Relaxed structures from a DFT study of interstitial F at the C core of the basal 30° Shockley partial in SiC (P63mc)

They can include metastable forms and reference structures, such as a clean host or a free molecule. Learned potentials proposed many of the starting structures, and made any amorphous part.

The defect in the dipole's cell (C448FSi448, charge +1), relaxed in r2SCAN:
897
Lattice="19.1785 -20.1684 -0.681 18.2296 20.1684 0.7312 0 0 12.3107" pbc="T T T"
C 20.712 -0.313 0.027
Si 11.875 0.249 0.043
Si 17.155 0.311 0.033
Si 20.815 -2.203 0.143
C 15.418 -0.33 0.08
C 17.266 -17.957 0.179
Si 20.835 -17.333 0.189
C 20.884 -15.442 0.245
C 20.898 -5.354 0.247
Si 19.104 -4.73 0.232
C 19.056 -2.835 0.163
C 24.432 -2.803 0.198
Si 15.495 -2.217 0.191
Si 26.203 -2.151 0.218
C 15.55 -15.433 0.276
Si 19.115 -14.808 0.254
C 19.139 -12.913 0.287
C 24.499 -12.926 0.313
Si 15.587 -12.283 0.321
Si 20.926 -12.291 0.289
C 15.592 -10.402 0.324
C 20.931 -10.398 0.302
Si 17.37 -9.77 0.301
Si 22.714 -9.767 0.324
C 17.363 -7.879 0.285
C 22.706 -7.863 0.32
Si 15.583 -7.257 0.299
Si 20.918 -7.247 0.286
C 15.566 -5.375 0.272
Si 13.783 -4.75 0.31
Si 24.47 -4.705 0.285
C 13.749 -2.864 0.27
Si 10.256 -2.294 0.327
C 13.804 -12.901 0.361
C 10.258 -10.389 0.428
C 26.288 -10.405 0.384
Si 12.037 -9.767 0.375
Si 28.071 -9.775 0.449
C 12.034 -7.891 0.356
Si 10.254 -7.276 0.419
Si 26.284 -7.222 0.393
C 10.252 -5.408 0.425
C 26.28 -5.303 0.363
C 28.067 -7.857 0.473
Si 8.482 -4.772 0.499
Si 29.895 -4.706 0.533
C 8.489 -2.898 0.542
C 31.67 -5.349 0.587
C 29.934 -2.798 0.583
Si 8.738 0.241 0.634
C 3.214 -2.844 0.663
Si 4.997 -2.219 0.651
Si 31.753 -2.195 0.672
C 5.06 -0.327 0.748
C 31.873 -0.295 0.811
Si 3.321 0.312 0.772
Si 35.419 0.322 0.821
Si 30.149 0.355 0.882
C 3.419 2.203 0.869
Si 7.05 2.785 0.933
Si 33.745 2.85 0.947
C 8.829 2.136 0.983
C 30.201 2.248 1.011
C 7.085 4.688 0.996
Si 5.304 5.336 0.963
Si 7.112 7.855 1.04
Si 28.486 2.985 1.14
Si 10.698 5.291 1.124
Si 32.022 5.384 1.062
C 10.691 7.212 1.123
C 28.49 4.831 1.163
Si 26.709 5.432 1.246
C 26.708 7.301 1.236
Si 12.472 7.848 1.206
Si 28.487 7.913 1.173
C 12.465 9.753 1.214
Si 24.925 10.406 1.231
C 24.928 12.282 1.225
Si 12.473 12.918 1.243
C 25.002 2.255 1.333
C 12.5 4.683 1.261
C 23.183 4.755 1.332
Si 16.075 5.348 1.331
Si 21.4 5.377 1.35
C 16.053 7.246 1.285
C 21.384 7.266 1.314
Si 17.826 7.876 1.307
Si 23.151 7.903 1.289
C 17.818 9.766 1.293
C 23.149 9.778 1.269
Si 14.248 10.387 1.26
Si 19.595 10.401 1.294
C 14.252 12.291 1.278
C 19.602 12.293 1.3
Si 17.827 12.915 1.306
Si 23.158 12.913 1.271
C 17.849 14.805 1.335
C 23.172 14.792 1.301
Si 16.081 15.437 1.331
Si 21.41 15.433 1.336
C 14.352 2.19 1.424
C 19.713 2.216 1.44
Si 12.523 2.776 1.365
Si 17.917 2.837 1.434
Si 23.219 2.872 1.387
C 17.868 4.726 1.364
C 16.125 17.335 1.386
Si 17.921 17.963 1.408
Si 25.07 0.361 1.471
C 17.994 19.859 1.484
C 18.071 -0.321 1.585
C 23.353 -0.298 1.555
Si 14.472 0.293 1.595
Si 19.811 0.322 1.551
C 19.926 -17.959 1.713
Si 18.168 -17.328 1.73
C 16.4 -2.846 1.733
C 21.734 -2.823 1.704
Si 18.151 -2.21 1.691
Si 23.499 -2.188 1.703
C 12.728 -0.349 1.675
C 18.212 -15.439 1.787
Si 16.449 -14.802 1.817
Si 21.793 -14.816 1.794
C 21.817 -12.916 1.826
Si 18.253 -12.288 1.831
Si 23.607 -12.297 1.849
C 18.26 -10.401 1.839
Si 20.039 -9.768 1.838
C 14.695 -7.879 1.847
C 20.032 -7.872 1.827
Si 18.247 -7.252 1.818
C 18.228 -5.364 1.783
C 23.583 -5.336 1.825
Si 16.441 -4.737 1.794
Si 21.781 -4.722 1.78
C 27.206 -2.721 1.825
Si 12.839 -2.214 1.804
C 16.469 -12.912 1.851
Si 12.926 -12.267 1.912
C 12.928 -10.396 1.905
C 23.609 -10.397 1.869
Si 14.703 -9.766 1.866
Si 25.394 -9.767 1.914
C 25.388 -7.85 1.921
Si 12.913 -7.257 1.883
Si 23.597 -7.237 1.863
C 12.896 -5.376 1.866
Si 11.116 -4.736 1.946
Si 27.191 -4.666 1.905
Si 9.364 -9.768 1.976
C 9.362 -7.897 1.963
Si 7.589 -7.268 2.023
Si 28.966 -7.233 2.028
C 7.597 -5.398 2.046
C 28.975 -5.319 2.042
C 11.072 -2.811 1.954
F 10.283 0.124 1.972
Si 5.838 -4.745 2.106
Si 32.583 -4.728 2.149
Si 7.658 -2.243 2.123
Si 29.051 -2.17 2.123
C 5.869 -2.859 2.164
C 32.629 -2.825 2.209
Si 2.346 -2.208 2.212
C 7.775 -0.364 2.211
Si 34.434 -2.203 2.253
C 2.41 -0.313 2.29
C 34.52 -0.307 2.348
Si 0.663 0.319 2.309
Si 6.013 0.284 2.281
C 29.279 -0.293 2.418
Si 32.775 0.332 2.375
Si 27.646 0.555 2.36
C 6.115 2.177 2.441
Si 4.343 2.819 2.426
C 32.847 2.22 2.48
Si 31.108 2.874 2.546
C 4.39 4.715 2.485
Si 9.782 2.726 2.613
C 9.789 4.652 2.628
C 31.126 4.754 2.607
Si 8.001 5.306 2.558
C 8.007 7.222 2.584
C 27.626 2.373 2.706
Si 29.376 5.429 2.689
C 29.376 7.298 2.705
Si 9.793 7.843 2.652
C 9.787 9.754 2.678
Si 11.57 10.387 2.743
Si 25.854 2.933 2.832
C 25.829 4.795 2.805
Si 13.393 5.325 2.803
C 13.376 7.231 2.761
C 24.044 7.284 2.826
Si 15.153 7.863 2.812
Si 20.491 7.888 2.85
Si 25.816 7.912 2.781
C 15.144 9.759 2.806
C 20.486 9.772 2.832
C 25.816 9.779 2.762
Si 16.924 10.393 2.829
Si 22.26 10.407 2.812
C 11.569 12.3 2.767
C 16.931 12.292 2.84
C 22.266 12.292 2.813
Si 15.153 12.912 2.827
Si 20.494 12.917 2.839
C 11.618 2.161 2.913
C 22.365 2.23 2.947
C 15.194 4.713 2.871
C 20.531 4.737 2.901
Si 18.742 5.362 2.895
Si 24.051 5.405 2.852
C 18.722 7.256 2.853
C 15.176 14.808 2.855
C 20.514 14.802 2.869
Si 18.748 15.436 2.884
C 18.788 17.33 2.939
C 26.079 -0.245 3.043
C 17.046 2.206 2.982
Si 15.238 2.82 2.953
Si 20.575 2.85 2.964
C 15.42 -0.334 3.135
C 20.719 -0.312 3.115
Si 17.155 0.311 3.098
Si 22.457 0.34 3.071
C 19.059 -2.833 3.245
Si 20.818 -2.202 3.223
Si 11.678 0.243 3.224
C 17.267 -17.957 3.259
Si 20.836 -17.333 3.266
C 20.884 -15.442 3.322
Si 19.115 -14.808 3.331
C 15.566 -5.376 3.347
C 20.899 -5.353 3.326
Si 19.104 -4.729 3.311
C 13.749 -2.867 3.332
C 24.454 -2.788 3.272
Si 15.493 -2.219 3.26
Si 26.237 -2.135 3.294
C 15.551 -15.434 3.355
C 13.805 -12.902 3.439
C 19.139 -12.913 3.365
C 24.498 -12.924 3.39
Si 15.587 -12.283 3.398
Si 20.926 -12.291 3.367
C 15.592 -10.403 3.398
C 20.932 -10.398 3.38
Si 17.37 -9.77 3.378
Si 22.714 -9.767 3.402
C 12.033 -7.891 3.433
C 17.363 -7.879 3.361
C 22.706 -7.863 3.398
Si 15.583 -7.257 3.376
Si 20.918 -7.246 3.365
C 26.284 -5.302 3.436
Si 13.783 -4.751 3.383
Si 24.479 -4.698 3.36
C 10.257 -10.39 3.507
C 26.288 -10.405 3.462
Si 12.037 -9.768 3.451
Si 28.071 -9.776 3.526
Si 10.253 -7.277 3.485
Si 26.285 -7.222 3.468
C 10.249 -5.411 3.491
C 28.067 -7.857 3.55
Si 8.477 -4.78 3.585
Si 29.896 -4.714 3.611
C 8.47 -2.913 3.649
Si 10.225 -2.292 3.62
C 31.672 -5.352 3.665
C 3.214 -2.844 3.736
C 29.938 -2.81 3.668
Si 4.998 -2.218 3.72
Si 31.756 -2.196 3.754
C 5.066 -0.325 3.799
Si 3.322 0.312 3.835
C 31.877 -0.297 3.905
Si 8.588 0.25 3.853
Si 35.422 0.321 3.904
Si 30.153 0.36 3.939
C 3.421 2.203 3.945
Si 7.036 2.796 4.018
Si 33.747 2.85 4.026
Si 5.3 5.339 4.04
C 8.809 2.136 4.081
C 30.219 2.242 4.092
C 7.079 4.694 4.074
Si 32.024 5.382 4.139
Si 7.112 7.854 4.117
Si 28.507 2.951 4.205
C 28.488 4.805 4.247
Si 10.701 5.292 4.197
C 10.691 7.212 4.2
C 10.195 -0.507 4.29
C 12.507 4.693 4.336
Si 26.711 5.424 4.322
C 26.71 7.295 4.314
Si 12.473 7.847 4.284
Si 28.487 7.912 4.253
C 12.465 9.753 4.292
C 23.15 9.777 4.346
Si 14.249 10.386 4.338
Si 24.926 10.406 4.307
C 24.929 12.283 4.301
Si 12.474 12.916 4.32
Si 23.158 12.913 4.347
C 25.007 2.27 4.406
Si 12.537 2.792 4.424
C 17.867 4.725 4.442
C 23.185 4.756 4.408
Si 16.073 5.346 4.409
Si 21.4 5.378 4.427
C 16.053 7.245 4.363
C 21.385 7.266 4.391
Si 17.826 7.876 4.384
Si 23.152 7.902 4.366
C 17.818 9.766 4.371
Si 19.595 10.401 4.372
C 14.253 12.291 4.356
C 19.602 12.293 4.378
Si 17.827 12.915 4.384
C 17.85 14.805 4.414
C 23.172 14.793 4.375
Si 16.081 15.436 4.409
Si 21.41 15.433 4.411
Si 25.117 0.397 4.524
C 14.363 2.191 4.498
C 19.711 2.216 4.518
Si 17.914 2.835 4.512
Si 23.218 2.877 4.461
C 16.126 17.334 4.467
Si 17.922 17.963 4.488
C 23.4 -0.292 4.632
Si 19.804 0.322 4.63
C 17.995 19.859 4.568
C 12.829 -0.367 4.722
C 18.056 -0.32 4.665
Si 14.515 0.292 4.652
C 19.929 -17.96 4.792
Si 18.17 -17.328 4.808
C 16.391 -2.843 4.812
C 21.747 -2.818 4.78
Si 18.146 -2.208 4.769
Si 23.515 -2.186 4.778
C 18.213 -15.44 4.865
Si 16.45 -14.802 4.895
Si 21.79 -14.812 4.872
C 16.469 -12.911 4.928
C 21.816 -12.914 4.904
Si 18.253 -12.288 4.909
Si 23.607 -12.298 4.928
C 18.259 -10.401 4.916
C 23.61 -10.397 4.947
Si 14.708 -9.774 4.943
Si 20.039 -9.768 4.916
C 14.706 -7.894 4.924
C 20.031 -7.871 4.904
Si 18.246 -7.252 4.895
Si 23.598 -7.236 4.939
C 12.929 -5.419 4.943
C 18.226 -5.363 4.861
C 23.587 -5.333 4.899
Si 16.437 -4.735 4.872
Si 21.785 -4.719 4.857
C 27.2 -2.734 4.908
Si 12.871 -2.247 4.876
Si 12.925 -12.27 4.989
C 12.927 -10.398 4.983
Si 25.394 -9.767 4.991
C 9.365 -7.89 5.04
C 25.389 -7.85 4.997
Si 12.93 -7.281 4.96
Si 11.154 -4.832 5.019
Si 27.188 -4.676 4.983
C 11.168 -3.01 5.03
Si 9.365 -9.765 5.053
Si 7.588 -7.272 5.102
Si 28.966 -7.236 5.107
C 7.589 -5.404 5.126
C 28.973 -5.323 5.12
Si 5.829 -4.752 5.184
Si 32.583 -4.729 5.227
C 5.84 -2.869 5.245
Si 7.602 -2.245 5.205
Si 29.027 -2.187 5.187
C 32.629 -2.828 5.29
Si 2.353 -2.208 5.291
Si 34.433 -2.204 5.333
C 7.602 -0.356 5.317
C 2.427 -0.313 5.369
C 29.18 -0.278 5.427
C 34.518 -0.308 5.431
Si 0.671 0.318 5.388
Si 5.922 0.302 5.374
Si 32.776 0.333 5.452
C 6.096 2.189 5.523
Si 4.333 2.83 5.506
C 32.85 2.22 5.562
Si 31.114 2.875 5.623
C 4.385 4.721 5.563
Si 8.004 5.303 5.634
Si 27.621 0.541 5.743
Si 9.798 2.728 5.682
C 9.797 4.649 5.702
C 31.127 4.752 5.686
C 8.008 7.22 5.662
Si 9.794 7.842 5.73
C 27.604 2.336 5.775
Si 29.375 5.421 5.766
C 13.376 7.23 5.841
C 29.375 7.29 5.782
C 9.787 9.754 5.756
C 25.816 9.779 5.838
Si 11.57 10.386 5.821
C 11.569 12.299 5.845
C 10.236 -0.531 5.947
Si 25.829 2.938 5.918
C 25.828 4.793 5.885
Si 13.392 5.324 5.882
Si 24.048 5.406 5.93
C 18.723 7.256 5.93
C 24.045 7.284 5.904
Si 15.153 7.863 5.89
Si 20.491 7.888 5.927
Si 25.817 7.911 5.858
C 15.144 9.759 5.884
C 20.486 9.772 5.909
Si 16.924 10.393 5.907
Si 22.261 10.407 5.889
C 16.93 12.291 5.918
C 22.267 12.293 5.89
Si 15.153 12.912 5.904
Si 20.495 12.917 5.917
C 15.176 14.807 5.933
C 20.515 14.803 5.946
C 11.638 2.15 5.956
C 22.368 2.231 6.022
Si 15.234 2.818 6.032
Si 20.575 2.851 6.04
C 15.192 4.712 5.951
C 20.532 4.737 5.978
Si 18.743 5.362 5.972
Si 18.75 15.436 5.962
C 18.792 17.331 6.018
Si 22.468 0.342 6.143
C 17.041 2.206 6.063
C 15.398 -0.33 6.237
C 20.728 -0.311 6.184
C 26.069 -0.263 6.167
Si 11.87 0.255 6.188
Si 17.143 0.311 6.189
C 17.267 -17.957 6.338
Si 20.835 -17.333 6.345
C 19.062 -2.833 6.318
Si 15.49 -2.217 6.347
Si 20.822 -2.201 6.298
C 15.551 -15.434 6.434
C 20.885 -15.442 6.4
Si 19.115 -14.808 6.41
C 19.14 -12.913 6.443
Si 20.927 -12.291 6.445
C 17.363 -7.879 6.44
Si 20.918 -7.246 6.441
C 15.565 -5.376 6.427
C 20.901 -5.352 6.402
Si 19.106 -4.729 6.387
Si 24.477 -4.703 6.439
C 13.746 -2.865 6.427
C 24.453 -2.792 6.354
Si 26.235 -2.17 6.389
C 13.805 -12.903 6.517
C 24.501 -12.928 6.468
Si 15.588 -12.284 6.477
C 15.592 -10.404 6.478
C 20.932 -10.398 6.457
C 26.288 -10.406 6.539
Si 12.037 -9.77 6.53
Si 17.37 -9.77 6.456
Si 22.714 -9.766 6.479
C 12.033 -7.894 6.511
C 22.707 -7.862 6.474
Si 15.582 -7.258 6.454
Si 26.285 -7.225 6.547
C 26.282 -5.306 6.515
Si 13.782 -4.752 6.465
Si 10.253 -2.325 6.51
C 10.256 -10.392 6.583
Si 28.071 -9.777 6.605
C 28.067 -7.858 6.629
Si 10.252 -7.282 6.573
C 10.249 -5.417 6.578
C 31.668 -5.349 6.743
Si 8.479 -4.783 6.654
Si 29.892 -4.711 6.688
C 8.484 -2.91 6.697
C 29.925 -2.796 6.74
C 3.214 -2.844 6.819
Si 4.996 -2.219 6.807
Si 31.746 -2.2 6.828
Si 8.661 0.239 6.767
C 5.061 -0.327 6.909
Si 3.32 0.312 6.932
C 31.843 -0.297 6.968
Si 35.42 0.322 6.982
Si 30.129 0.377 7.021
C 3.42 2.203 7.026
C 8.845 2.112 7.146
Si 7.051 2.782 7.092
Si 33.747 2.85 7.105
Si 5.304 5.334 7.118
C 30.208 2.247 7.167
C 7.089 4.683 7.151
Si 32.024 5.382 7.218
Si 7.113 7.853 7.195
Si 28.5 2.947 7.301
C 28.478 4.795 7.321
Si 10.698 5.289 7.277
C 10.691 7.209 7.279
Si 28.486 7.911 7.329
C 12.499 4.682 7.415
Si 26.704 5.425 7.405
C 16.054 7.246 7.44
C 26.709 7.293 7.392
Si 12.472 7.848 7.362
Si 23.151 7.902 7.444
C 12.464 9.753 7.37
C 17.818 9.766 7.448
C 23.149 9.777 7.424
Si 14.248 10.386 7.416
Si 19.595 10.401 7.449
Si 24.925 10.404 7.385
C 14.251 12.292 7.434
C 24.928 12.281 7.38
Si 12.472 12.917 7.398
Si 23.158 12.912 7.426
C 25 2.268 7.49
Si 12.521 2.778 7.508
Si 23.21 2.878 7.542
C 17.868 4.726 7.518
C 23.183 4.757 7.487
Si 16.075 5.348 7.485
Si 21.398 5.379 7.505
C 21.385 7.267 7.469
Si 17.826 7.876 7.462
C 19.602 12.293 7.455
Si 17.827 12.915 7.462
C 17.849 14.805 7.491
C 23.172 14.792 7.457
Si 16.081 15.436 7.487
Si 21.41 15.433 7.491
C 16.126 17.333 7.545
Si 25.093 0.395 7.643
C 14.345 2.188 7.58
C 19.712 2.216 7.593
Si 17.916 2.837 7.588
Si 17.921 17.963 7.566
C 17.994 19.859 7.645
C 18.068 -0.322 7.733
C 23.384 -0.295 7.711
Si 19.809 0.322 7.7
Si 18.152 -2.21 7.843
C 12.675 -0.355 7.839
Si 14.454 0.294 7.751
C 19.926 -17.959 7.869
Si 18.169 -17.327 7.886
C 18.213 -15.439 7.943
Si 21.794 -14.817 7.949
C 18.229 -5.365 7.937
Si 16.441 -4.738 7.947
Si 21.783 -4.721 7.935
C 16.4 -2.846 7.886
C 21.743 -2.82 7.858
Si 23.509 -2.189 7.86
Si 16.45 -14.801 7.973
C 16.47 -12.912 8.006
C 21.818 -12.916 7.981
Si 18.254 -12.288 7.987
Si 23.608 -12.298 8.005
C 18.26 -10.401 7.994
C 23.609 -10.398 8.024
Si 14.703 -9.769 8.021
Si 20.039 -9.768 7.993
C 14.696 -7.883 8.002
C 20.032 -7.872 7.981
Si 12.914 -7.264 8.038
Si 18.248 -7.252 7.972
Si 23.598 -7.237 8.018
C 12.898 -5.384 8.021
C 23.585 -5.335 7.978
C 27.192 -2.742 7.993
Si 12.832 -2.235 7.958
Si 12.925 -12.271 8.066
C 12.926 -10.399 8.06
Si 9.363 -9.77 8.131
Si 25.394 -9.768 8.069
C 9.361 -7.9 8.118
C 25.388 -7.851 8.076
Si 11.117 -4.762 8.1
Si 27.185 -4.682 8.065
C 11.076 -2.851 8.109
Si 7.589 -7.272 8.179
Si 28.966 -7.236 8.185
C 7.596 -5.402 8.203
C 28.973 -5.32 8.198
Si 5.838 -4.747 8.262
Si 32.58 -4.726 8.305
C 5.871 -2.857 8.32
Si 7.663 -2.258 8.278
Si 29.017 -2.188 8.271
C 32.622 -2.823 8.365
Si 2.347 -2.208 8.369
Si 34.429 -2.204 8.409
C 7.81 -0.368 8.362
C 2.411 -0.314 8.448
Si 6.021 0.284 8.437
C 29.149 -0.273 8.503
C 34.503 -0.306 8.504
Si 0.665 0.319 8.466
Si 32.755 0.335 8.531
C 6.121 2.174 8.599
C 32.841 2.22 8.638
Si 4.344 2.817 8.582
C 4.392 4.712 8.641
Si 31.106 2.876 8.711
Si 8.002 5.302 8.714
C 8.008 7.219 8.739
Si 9.781 2.719 8.775
C 9.792 4.643 8.781
C 31.123 4.753 8.762
Si 29.371 5.42 8.846
Si 9.794 7.842 8.807
C 9.787 9.753 8.833
Si 27.604 0.542 8.912
C 27.593 2.336 8.865
C 13.376 7.229 8.916
C 29.373 7.289 8.856
Si 25.815 7.911 8.937
C 25.815 9.777 8.916
Si 11.569 10.386 8.899
C 11.568 12.3 8.923
Si 25.819 2.937 9.009
C 15.194 4.713 9.025
C 25.825 4.793 8.966
Si 13.393 5.323 8.956
Si 18.742 5.363 9.05
Si 24.045 5.407 9.011
C 18.722 7.256 9.008
C 24.043 7.284 8.982
Si 15.153 7.863 8.967
Si 20.491 7.888 9.005
C 15.143 9.759 8.961
C 20.485 9.772 8.987
Si 16.924 10.394 8.984
Si 22.26 10.406 8.967
C 16.93 12.292 8.996
C 22.267 12.291 8.968
Si 15.152 12.913 8.982
Si 20.495 12.917 8.995
C 15.174 14.809 9.01
C 20.514 14.802 9.024
Si 18.749 15.436 9.039
C 11.611 2.133 9.051
C 17.044 2.206 9.136
C 22.36 2.231 9.1
Si 15.237 2.821 9.108
Si 20.572 2.851 9.118
C 20.529 4.737 9.056
C 18.79 17.33 9.095
C 26.04 -0.267 9.239
Si 17.154 0.31 9.247
Si 22.448 0.339 9.223
C 15.416 -0.335 9.284
C 20.712 -0.312 9.256
C 17.265 -17.956 9.413
Si 20.837 -17.333 9.421
C 19.058 -2.834 9.397
C 24.445 -2.795 9.434
Si 15.495 -2.222 9.412
Si 20.816 -2.202 9.376
Si 11.798 0.246 9.434
C 15.55 -15.433 9.509
C 20.885 -15.442 9.477
Si 19.116 -14.808 9.487
C 19.14 -12.913 9.52
C 24.499 -12.925 9.546
Si 20.927 -12.291 9.522
C 20.932 -10.398 9.535
Si 17.37 -9.77 9.533
C 17.364 -7.879 9.516
Si 15.583 -7.259 9.531
Si 20.918 -7.247 9.519
C 15.567 -5.377 9.501
C 20.899 -5.354 9.479
Si 13.784 -4.756 9.538
Si 19.104 -4.73 9.465
Si 24.474 -4.705 9.519
C 13.75 -2.87 9.484
Si 26.226 -2.167 9.474
C 13.805 -12.902 9.593
Si 15.587 -12.283 9.553
C 15.592 -10.403 9.553
C 26.288 -10.406 9.617
Si 12.037 -9.77 9.606
Si 22.714 -9.767 9.557
C 12.034 -7.894 9.588
C 22.707 -7.863 9.552
Si 10.253 -7.283 9.642
Si 26.284 -7.226 9.626
C 10.248 -5.42 9.649
C 26.28 -5.307 9.596
C 10.256 -10.39 9.661
Si 28.071 -9.776 9.682
C 28.067 -7.858 9.706
Si 8.476 -4.787 9.742
Si 10.234 -2.324 9.741
C 31.666 -5.346 9.821
Si 29.889 -4.705 9.769
C 8.474 -2.92 9.804
C 29.919 -2.787 9.821
C 3.216 -2.844 9.891
Si 5 -2.219 9.877
Si 31.74 -2.195 9.907
C 5.077 -0.326 9.953
C 31.826 -0.292 10.048
Si 3.329 0.311 9.989
Si 8.593 0.252 10.005
Si 35.418 0.323 10.056
Si 30.1 0.381 10.143
C 3.422 2.202 10.1
C 8.814 2.133 10.24
C 30.196 2.253 10.247
Si 7.038 2.795 10.179
Si 33.744 2.851 10.182
C 7.082 4.692 10.23
Si 5.302 5.338 10.197
C 10.226 -0.522 10.278
Si 32.023 5.383 10.296
Si 7.112 7.853 10.273
Si 28.479 2.952 10.403
C 28.479 4.805 10.397
Si 10.7 5.29 10.353
C 10.691 7.21 10.355
Si 12.473 7.847 10.439
Si 28.485 7.913 10.406
C 12.465 9.753 10.448
C 12.505 4.685 10.487
Si 26.705 5.428 10.484
C 16.053 7.245 10.518
C 21.384 7.267 10.547
C 26.708 7.297 10.469
Si 17.825 7.876 10.54
Si 23.15 7.904 10.522
C 17.817 9.766 10.526
C 23.149 9.778 10.501
Si 14.248 10.387 10.493
Si 19.595 10.401 10.527
Si 24.925 10.406 10.463
C 14.25 12.292 10.511
C 19.602 12.293 10.533
C 24.929 12.283 10.457
Si 12.471 12.919 10.476
Si 17.827 12.915 10.54
Si 23.158 12.913 10.502
C 23.173 14.793 10.53
C 24.989 2.26 10.568
Si 12.534 2.787 10.587
Si 23.209 2.875 10.62
C 17.867 4.725 10.596
C 23.18 4.757 10.565
Si 16.073 5.346 10.564
Si 21.398 5.379 10.583
C 17.849 14.805 10.569
Si 16.08 15.436 10.564
Si 21.41 15.433 10.567
C 16.125 17.334 10.62
Si 17.921 17.963 10.642
Si 25.068 0.374 10.723
C 14.363 2.19 10.653
C 19.71 2.215 10.672
Si 17.914 2.835 10.667
C 17.991 19.859 10.72
C 18.056 -0.321 10.813
C 23.351 -0.294 10.772
Si 14.543 0.295 10.815
Si 19.802 0.32 10.779
C 19.929 -17.96 10.945
C 21.734 -2.823 10.934
Si 18.146 -2.21 10.922
Si 23.496 -2.185 10.935
C 12.858 -0.366 10.889
Si 18.17 -17.328 10.962
C 18.213 -15.439 11.02
Si 16.45 -14.801 11.05
Si 21.791 -14.813 11.027
C 18.226 -5.364 11.015
Si 16.437 -4.736 11.026
Si 21.781 -4.722 11.013
C 16.391 -2.844 10.964
Si 12.877 -2.257 11.031
C 16.469 -12.911 11.084
C 21.816 -12.914 11.059
Si 12.925 -12.267 11.143
Si 18.253 -12.288 11.064
Si 23.606 -12.298 11.083
C 12.928 -10.396 11.138
C 18.259 -10.401 11.071
C 23.609 -10.397 11.102
Si 14.708 -9.773 11.098
Si 20.039 -9.769 11.071
Si 25.394 -9.768 11.147
C 14.707 -7.894 11.079
C 20.031 -7.872 11.059
Si 12.931 -7.282 11.116
Si 18.246 -7.252 11.05
Si 23.597 -7.238 11.095
C 12.93 -5.42 11.099
C 23.582 -5.338 11.055
Si 27.186 -4.676 11.144
C 27.192 -2.74 11.068
Si 9.365 -9.764 11.21
C 9.365 -7.89 11.198
C 25.388 -7.851 11.154
Si 11.155 -4.834 11.174
C 11.173 -3.011 11.171
Si 7.589 -7.271 11.259
Si 28.966 -7.234 11.262
C 7.59 -5.403 11.285
C 28.973 -5.32 11.276
Si 5.83 -4.751 11.341
Si 32.582 -4.726 11.381
C 5.843 -2.869 11.4
C 32.626 -2.824 11.438
Si 2.353 -2.208 11.445
Si 7.606 -2.238 11.361
Si 29.015 -2.16 11.363
Si 34.431 -2.203 11.483
C 7.624 -0.355 11.471
C 2.428 -0.313 11.521
Si 0.672 0.318 11.54
Si 5.94 0.3 11.532
C 29.141 -0.257 11.629
C 34.51 -0.306 11.575
Si 32.766 0.336 11.604
C 6.095 2.189 11.678
C 32.842 2.223 11.712
Si 4.334 2.828 11.662
C 4.385 4.72 11.719
Si 9.796 2.731 11.846
Si 31.103 2.877 11.787
C 31.124 4.756 11.839
Si 8.004 5.304 11.793
C 8.008 7.221 11.817
C 10.254 -0.511 11.943
C 27.585 2.376 11.937
C 9.798 4.652 11.857
Si 29.374 5.431 11.919
C 29.376 7.298 11.932
Si 9.794 7.842 11.885
C 9.787 9.754 11.911
C 25.82 4.801 12.042
Si 13.391 5.32 12.039
C 13.375 7.228 11.994
Si 15.152 7.862 12.045
Si 25.814 7.914 12.014
C 15.143 9.759 12.039
C 25.816 9.781 11.994
Si 11.57 10.387 11.977
Si 22.261 10.407 12.045
C 11.569 12.3 12.001
C 22.267 12.293 12.045
C 11.641 2.149 12.117
Si 25.829 2.941 12.072
C 15.193 4.713 12.106
C 20.53 4.737 12.134
Si 18.742 5.362 12.128
Si 24.045 5.409 12.087
C 18.722 7.256 12.086
C 24.042 7.287 12.059
Si 20.491 7.888 12.083
C 20.486 9.772 12.065
Si 16.924 10.393 12.062
C 16.93 12.291 12.073
Si 15.152 12.913 12.06
Si 20.495 12.917 12.072
C 15.175 14.808 12.087
C 20.515 14.803 12.101
Si 18.75 15.437 12.117
C 25.947 -0.286 12.244
C 17.044 2.206 12.218
C 22.362 2.23 12.18
Si 15.236 2.82 12.191
Si 20.574 2.85 12.197
C 18.792 17.331 12.171
Si 22.448 0.337 12.297
Si 27.581 0.559 12.294
